unmodified GaN (10-10) surface, ordered monolayer of the carboxylic acid C12H25NO2 (R-COOH → RCOO* + H*, R = 11-aminoundecyl, H* on a surface anion) by BEEF-vdW on rev-vdW-DF2 geometries (remark: not checked against measurements; a small difference, which magnifies errors) -> ΔE_rxn per additional molecule for a coverage change from 2.43 to 3.04 nm⁻² (exothermic if negative) -4.2 eV, ΔE_rxn per additional molecule for a coverage change from 3.04 to 4.06 nm⁻² (exothermic if negative) -2.5 eV
bare anatase TiO2(101) slab, ordered monolayer of the carboxylic acid C12H25NO2 (R-COOH → RCOO* + H*, R = 11-aminoundecyl, H* on a surface anion) by r²SCAN+rVV10 on rev-vdW-DF2 geometries (remark: not checked against measurements; a small difference, which magnifies errors) -> ΔE_rxn per additional molecule for a coverage change from 2.58 to 3.45 nm⁻² (exothermic if negative) -2.3 eV, ΔE_rxn per additional molecule for a coverage change from 3.45 to 5.17 nm⁻² (exothermic if negative) -2.3 eV
bare Ta(110), ordered monolayer of the carboxylic acid C9H18O2 (R-COOH → RCOO* + ½ H2, R = octyl) by r²SCAN+rVV10 on rev-vdW-DF2 geometries (remark: not checked against measurements; a small difference, which magnifies errors; at one density or more, a carboxylate has bent over, and binds through its carbon too) -> ΔE_rxn per additional molecule for a coverage change from 4.35 to 5.21 nm⁻² (exothermic if negative) -2.9 eV
clean α-Al2O3(1-102) surface, ordered monolayer of the sulfonic acid C12H26O3S (R-SO3H → RSO3* + H*, R = dodecyl, H* on a surface anion) by optB88-vdW on rev-vdW-DF2 geometries (remark: not checked against measurements; a small difference, which magnifies errors) -> ΔE_rxn per additional molecule for a coverage change from 2.74 to 4.11 nm⁻² (exothermic if negative) -5.0 eV
clean Al(111), ordered monolayer of the thiol C8H18S (R-SH → RS* + ½ H2, R = octyl) by rev-vdW-DF2 (remark: not checked against measurements; a thicker slab binds a little more weakly; a small difference, which magnifies errors) -> ΔE_rxn per additional molecule for a coverage change from 3.63 to 4.15 nm⁻² (exothermic if negative) -1.3 eV, ΔE_rxn per additional molecule for a coverage change from 4.15 to 4.84 nm⁻² (exothermic if negative) -1.5 eV
bare W(110), ordered monolayer of the thiol C6H6S (R-SH → RS* + ½ H2, R = phenyl) by optB88-vdW on rev-vdW-DF2 geometries (remark: not checked against measurements; a small difference, which magnifies errors; at one density or more, a ring has leant over, and binds through its carbons) -> ΔE_rxn per additional molecule for a coverage change from 3.54 to 4.04 nm⁻² (exothermic if negative) -1.5 eV, ΔE_rxn per additional molecule for a coverage change from 4.04 to 4.72 nm⁻² (exothermic if negative) -3.2 eV
bare tetragonal SrTiO3(001), TiO2-ended, ordered monolayer of the thiol C10H5F17S (R-SH → RS* + H*, R = 1H,1H,2H,2H-perfluorodecyl, H* on a surface anion) by BEEF-vdW on rev-vdW-DF2 geometries (remark: not checked against measurements; a small difference, which magnifies errors) -> ΔE_rxn per additional molecule for a coverage change from 1.65 to 2.20 nm⁻² (exothermic if negative) -0.9 eV, ΔE_rxn per additional molecule for a coverage change from 2.20 to 3.30 nm⁻² (exothermic if negative) -1.6 eV
clean Ir(111), ordered monolayer of the alkyne C8H6 (R-C≡CH → RCC* + ½ H2, R = phenyl) by r²SCAN+rVV10 on rev-vdW-DF2 geometries (remark: not checked against measurements; a thicker slab probably binds a little more strongly; a small difference, which magnifies errors) -> ΔE_rxn per additional molecule for a coverage change from 3.93 to 4.49 nm⁻² (exothermic if negative) -1.6 eV, ΔE_rxn per additional molecule for a coverage change from 4.49 to 5.24 nm⁻² (exothermic if negative) -1.1 eV
bare Ni(111), ordered monolayer of the thiol C12H10S (R-SH → RS* + ½ H2, R = biphenyl-4-yl) by r²SCAN+rVV10 on rev-vdW-DF2 geometries (remark: not checked against measurements; a small difference, which magnifies errors) -> ΔE_rxn per additional molecule for a coverage change from 3.21 to 3.85 nm⁻² (exothermic if negative) -2.3 eV, ΔE_rxn per additional molecule for a coverage change from 3.85 to 4.81 nm⁻² (exothermic if negative) -2.7 eV
clean Ti(0001), ordered monolayer of the phosphonic acid C12H27O3P (R-PO(OH)2 → RPO3H* + ½ H2, R = dodecyl) by r²SCAN+rVV10 on rev-vdW-DF2 geometries (remark: not checked against measurements; r2SCAN+rVV10's magnetism here may be an artefact; a small difference, which magnifies errors; at one density or more, without spin, though the layer may be magnetic; at one density or more, a packing that reacted further is lower, so the layer may not last) -> ΔE_rxn per additional molecule for a coverage change from 3.85 to 4.49 nm⁻² (exothermic if negative) -5.7 eV
unmodified RuO2 (110) surface, ordered monolayer of the alcohol C8H18O (R-OH → RO* + H*, R = octyl, H* on a surface anion) by r²SCAN+rVV10 on rev-vdW-DF2 geometries (remark: not checked against measurements; r2SCAN+rVV10's magnetism here may be an artefact; a small difference, which magnifies errors; at one density or more, protons moved, so the layer isn't quite the equation's product; at one density or more, without spin, though the layer may be magnetic) -> ΔE_rxn per additional molecule for a coverage change from 3.40 to 5.10 nm⁻² (exothermic if negative) -1.6 eV
adsorbate-free θ-phase TaN(0001) with Ta as the top layer, ordered monolayer of the carboxylic acid C7H6O2 (R-COOH → RCOO* + ½ H2, R = phenyl) by r²SCAN+rVV10 on rev-vdW-DF2 geometries (remark: not checked against measurements; the uncoated surface has a lower, rebuilt form; a small difference, which magnifies errors; at one density or more, a carboxylate has bent over, and binds through its carbon too; at one density or more, a packing with broken molecules is lower, so the layer may not last; at one density or more, a ring has leant over, and binds through its carbons) -> ΔE_rxn per additional molecule for a coverage change from 3.84 to 4.48 nm⁻² (exothermic if negative) -2.8 eV
clean Pt(111), ordered monolayer of the sulfonic acid C10H5F17O3S (R-SO3H → RSO3* + ½ H2, R = 1H,1H,2H,2H-perfluorodecyl) by r²SCAN+rVV10 on rev-vdW-DF2 geometries (remark: not checked against measurements; a small difference, which magnifies errors) -> ΔE_rxn per additional molecule for a coverage change from 2.50 to 3.00 nm⁻² (exothermic if negative) -2.2 eV
clean Co(0001), ordered monolayer of the carboxylic acid C12H24O3 (R-COOH → RCOO* + ½ H2, R = 11-hydroxyundecyl) by r²SCAN+rVV10 on rev-vdW-DF2 geometries (remark: not checked against measurements; a small difference, which magnifies errors) -> ΔE_rxn per additional molecule for a coverage change from 3.81 to 4.76 nm⁻² (exothermic if negative) -2.3 eV, ΔE_rxn per additional molecule for a coverage change from 4.76 to 5.44 nm⁻² (exothermic if negative) -3.1 eV
bare monoclinic ZrO2(001), ordered monolayer of the sulfonic acid C4H10O3S (R-SO3H → RSO3* + H*, R = butyl, H* on a surface anion) by r²SCAN+rVV10 on rev-vdW-DF2 geometries (remark: not checked against measurements; the surface may rebuild to a lower form; a small difference, which magnifies errors; at one density or more, includes a rearrangement of the surface) -> ΔE_rxn per additional molecule for a coverage change from 2.48 to 3.73 nm⁻² (exothermic if negative) -3.0 eV
clean Cu(100), ordered monolayer of the carboxylic acid C13H23F3O2 (R-COOH → RCOO* + ½ H2, R = 12,12,12-trifluorododecyl) by rev-vdW-DF2 (remark: not checked against measurements; a small difference, which magnifies errors) -> ΔE_rxn per additional molecule for a coverage change from 3.16 to 3.94 nm⁻² (exothermic if negative) -2.0 eV, ΔE_rxn per additional molecule for a coverage change from 3.94 to 4.51 nm⁻² (exothermic if negative) -1.6 eV
unmodified RuAl (110) surface, ordered monolayer of the carboxylic acid C13H23F3O2 (R-COOH → RCOO* + ½ H2, R = 12,12,12-trifluorododecyl) by BEEF-vdW on rev-vdW-DF2 geometries (remark: not checked against measurements; r2SCAN+rVV10's magnetism here may be an artefact; a small difference, which magnifies errors) -> ΔE_rxn per additional molecule for a coverage change from 3.19 to 3.99 nm⁻² (exothermic if negative) -2.5 eV
clean Re(0001), ordered monolayer of the thiol C12H26S (R-SH → RS* + ½ H2, R = dodecyl) by BEEF-vdW on rev-vdW-DF2 geometries (remark: not checked against measurements; a small difference, which magnifies errors) -> ΔE_rxn per additional molecule for a coverage change from 3.81 to 4.36 nm⁻² (exothermic if negative) -2.0 eV, ΔE_rxn per additional molecule for a coverage change from 4.36 to 5.08 nm⁻² (exothermic if negative) -1.1 eV
clean Rh(111), ordered monolayer of the phosphonic acid C8H19O3P (R-PO(OH)2 → RPO3* + H2, R = octyl) by rev-vdW-DF2 (remark: not checked against measurements; a small difference, which magnifies errors) -> ΔE_rxn per additional molecule for a coverage change from 3.22 to 4.02 nm⁻² (exothermic if negative) -1.5 eV, ΔE_rxn per additional molecule for a coverage change from 4.02 to 4.60 nm⁻² (exothermic if negative) -1.2 eV
clean Pd(111), ordered monolayer of the phosphonic acid C10H6F17O3P (R-PO(OH)2 → RPO3H* + ½ H2, R = 1H,1H,2H,2H-perfluorodecyl) by BEEF-vdW on rev-vdW-DF2 geometries (remark: not checked against measurements; r2SCAN+rVV10's magnetism here may be an artefact; a small difference, which magnifies errors) -> ΔE_rxn per additional molecule for a coverage change from 3.05 to 3.81 nm⁻² (exothermic if negative) -0.8 eV
adsorbate-free rutile-type SnO2(110), ordered monolayer of the carboxylic acid C9H18O2 (R-COOH → RCOO* + H*, R = octyl, H* on a surface anion) by BEEF-vdW on rev-vdW-DF2 geometries (remark: not checked against measurements; sensitive to the slab's thickness; a small difference, which magnifies errors) -> ΔE_rxn per additional molecule for a coverage change from 2.33 to 3.11 nm⁻² (exothermic if negative) -2.2 eV
bare AlN(10-10), ordered monolayer of the carboxylic acid C8H8O2 (R-COOH → RCOO* + H*, R = benzyl, H* on a surface anion) by r²SCAN+rVV10 on rev-vdW-DF2 geometries (remark: not checked against measurements; a small difference, which magnifies errors) -> ΔE_rxn per additional molecule for a coverage change from 2.59 to 3.24 nm⁻² (exothermic if negative) -5.2 eV, ΔE_rxn per additional molecule for a coverage change from 3.24 to 4.32 nm⁻² (exothermic if negative) -2.6 eV
adsorbate-free rutile-type GeO2(110), ordered monolayer of the phosphonic acid C12H27O3P (R-PO(OH)2 → RPO3H* + H*, R = dodecyl, H* on a surface anion) by r²SCAN+rVV10 on rev-vdW-DF2 geometries (remark: not checked against measurements; sensitive to the slab's thickness; a small difference, which magnifies errors; at one density or more, not every molecule is bonded to the surface; at one density or more, a proton has passed between the heads, so the equation gives their average form) -> ΔE_rxn per additional molecule for a coverage change from 3.74 to 4.20 nm⁻² (exothermic if negative) -1.4 eV
unmodified MgO (100) surface, ordered monolayer of the sulfonic acid C8H18O3S (R-SO3H → RSO3* + H*, R = octyl, H* on a surface anion) by optB88-vdW on rev-vdW-DF2 geometries (remark: not checked against measurements; a small difference, which magnifies errors) -> ΔE_rxn per additional molecule for a coverage change from 3.25 to 3.79 nm⁻² (exothermic if negative) -0.9 eV, ΔE_rxn per additional molecule for a coverage change from 3.79 to 4.55 nm⁻² (exothermic if negative) -4.3 eV